Task: estimate the hybrid DFT (HSE06) result for Zn2HgCdTe4 [No. 39] (Cm order with 62% unlike pairs).
Answer: energy relative to the Pm order with 46% unlike pairs -1.921 meV/atom